DFT results

According to rev-vdW-DF2, the dissociation of adsorbed BH2F into adsorbed BH2 and F on Mo(111) has a B-F distance in the transition state (breaking bond) of 1.84 Å, a magnitude of the transition state's imaginary frequency (rigid slab) of 310 cm-1, a net Bader charge on the adsorbate in the transition state of -1.09 e and a zero-point correction to the forward barrier of -0.03 eV.